Task: estimate the r2SCAN+rVV10 result for triclinic GeAsP (space group P1).
Answer: E$_{f}$ 0.07 eV/atom